Calculated properties

compound  space group  case  theory  result
Ge2 Li3 Mg1 Pd2  I-42d, tetragonal  -  r2SCAN meta-GGA  smallest eigenvalue of the plasma frequency tensor 6.46 eV; fraction of incident solar radiation absorbed by a flat surface 26 %; plasmonic quality factor −ε_1/ε_2 at 633 nm 4.19; optical reflectivity at a wavelength of 633 nm 86 %; light transmittance τ_v of a layer of thickness 10 nm under daylight illumination 79 %; polarization contrast in reflectance at 633 nm 1 points
Al4 Cu1 Pt2  R-3m, rhombohedral  -  r2SCAN meta-GGA  smallest eigenvalue of the plasma frequency tensor 6.74 eV; fraction of incident solar radiation absorbed by a flat surface 27 %; plasmonic quality factor −ε_1/ε_2 at 633 nm 2.61; optical reflectivity at a wavelength of 633 nm 81 %; light transmittance τ_v of a layer of thickness 10 nm under daylight illumination 65 %
Li2 Pd1 Pt1  P-6m2, hexagonal  wavelength: 633, thickness: 10  DFT (PBE)  smallest eigenvalue of the plasma frequency tensor 3.30 eV; optical reflectivity at a wavelength of 633 nm 60 %; plasmonic quality factor −ε_1/ε_2 at 633 nm 0.54; perceptual lightness L* 81; a* value -1; b* 4
KPt2  Pmma  wavelength: 633, thickness: 10  DFT (PBEsol)  smallest eigenvalue of the plasma frequency tensor 0.30 eV; ω_p,mid/ω_p,max (principal values) 0.98; optical reflectivity at a wavelength of 633 nm 61 %; plasmonic quality factor −ε_1/ε_2 at 633 nm 1.47; perceptual lightness L* 81; a* value 0.00
Ba2 H2 Zn1  I4/mmm, tetragonal  -  r2SCAN+rVV10  smallest eigenvalue of the plasma frequency tensor 1.95 eV; fraction of incident solar radiation absorbed by a flat surface 60 %; plasmonic quality factor −ε_1/ε_2 at 633 nm 0.00; optical reflectivity at a wavelength of 633 nm 28 %
Hf1 K1 S1 Se1  P2_1/m, monoclinic  -  r2SCAN+rVV10  smallest eigenvalue of the plasma frequency tensor 1.00 eV; fraction of incident solar radiation absorbed by a flat surface 63 %; plasmonic quality factor −ε_1/ε_2 at 633 nm 0.00; optical reflectivity at a wavelength of 633 nm 12 %; T_vis (10 nm film) 84 %
O16 P4 Sr7 Ti9  P4/mmm, tetragonal  wavelength: 555, thickness: 200  r2SCAN meta-GGA  smallest eigenvalue of the plasma frequency tensor 0.38 eV; ω_p,mid/ω_p,max (principal values) 1; optical reflectivity at a wavelength of 555 nm 18 %; plasmonic quality factor −ε_1/ε_2 at 555 nm 0.00; perceptual lightness L* 50; a* value -3
Li1 O3 Sc2  Cmmm, orthorhombic  -  r2SCAN meta-GGA  smallest eigenvalue of the plasma frequency tensor 4.24 eV; fraction of incident solar radiation absorbed by a flat surface 40 %; plasmonic quality factor −ε_1/ε_2 at 633 nm 1.58; optical reflectivity at a wavelength of 633 nm 56 %; light transmittance τ_v of a layer of thickness 10 nm under daylight illumination 89 %; polarization contrast in reflectance at 633 nm 59 points
F6 I2 Sb1  Fmmm, orthorhombic  -  r2SCAN meta-GGA  smallest eigenvalue of the plasma frequency tensor 0.23 eV; fraction of incident solar radiation absorbed by a flat surface 64 %; plasmonic quality factor −ε_1/ε_2 at 633 nm 2.53; optical reflectivity at a wavelength of 633 nm 37 %; polarization contrast in reflectance at 633 nm 88 points
Be2 Pd2 Sr1  I4/mmm, tetragonal  wavelength: 633, thickness: 10  DFT (PBEsol)  smallest eigenvalue of the plasma frequency tensor 3.90 eV; ω_p,mid/ω_p,max (principal values) 0.92; optical reflectivity at a wavelength of 633 nm 67 %; plasmonic quality factor −ε_1/ε_2 at 633 nm 0.70; perceptual lightness L* 82; a* value 0.00
ordered Na0.5Li2.5Sn  R3m, rhombohedral  wavelength: 633, thickness: 10  DFT (PBEsol)  smallest eigenvalue of the plasma frequency tensor 4.34 eV; ω_p,mid/ω_p,max (principal values) 1; transparency bandwidth above the lowest plasmon energy 0.00 eV; optical reflectivity at a wavelength of 633 nm 10 %; plasmonic quality factor −ε_1/ε_2 at 633 nm 0.00; perceptual lightness L* 59
Cu1 Li1 Sb1  P4/nmm, tetragonal  -  r2SCAN meta-GGA  smallest eigenvalue of the plasma frequency tensor 4.02 eV; fraction of incident solar radiation absorbed by a flat surface 40 %; plasmonic quality factor −ε_1/ε_2 at 555 nm 0.83; optical reflectivity at a wavelength of 555 nm 48 %; light transmittance τ_v of a layer of thickness 10 nm under daylight illumination 79 %; polarization contrast in reflectance at 555 nm 39 points
BaHf2S4  P2/m  -  r2SCAN meta-GGA  smallest eigenvalue of the plasma frequency tensor 1.45 eV; fraction of incident solar radiation absorbed by a flat surface 60 %; plasmonic quality factor −ε_1/ε_2 at 633 nm 0.00; optical reflectivity at a wavelength of 633 nm 19 %; light transmittance τ_v of a layer of thickness 10 nm under daylight illumination 78 %; polarization contrast in reflectance at 633 nm 17 points
Mo1 Re2 Ti1  Fm-3m, cubic  wavelength: 633, thickness: 10  DFT (PBE)  smallest eigenvalue of the plasma frequency tensor 4.02 eV; optical reflectivity at a wavelength of 633 nm 57 %; plasmonic quality factor −ε_1/ε_2 at 633 nm 0.00; perceptual lightness L* 80; a* value 0.00; b* 0.00
Li3MgPd2Si2  P-4m2  -  r2SCAN meta-GGA  smallest eigenvalue of the plasma frequency tensor 6.78 eV; fraction of incident solar radiation absorbed by a flat surface 24 %; plasmonic quality factor −ε_1/ε_2 at 633 nm 4.33; optical reflectivity at a wavelength of 633 nm 87 %; light transmittance τ_v of a layer of thickness 10 nm under daylight illumination 78 %
Bi7 Na8 Pd1 Sb2  P4/mmm, tetragonal  -  r2SCAN+rVV10  smallest eigenvalue of the plasma frequency tensor 1.63 eV; fraction of incident solar radiation absorbed by a flat surface 30 %; plasmonic quality factor −ε_1/ε_2 at 633 nm 2.32; optical reflectivity at a wavelength of 633 nm 68 %; light transmittance τ_v of a layer of thickness 10 nm under daylight illumination 59 %; polarization contrast in reflectance at 633 nm 65 points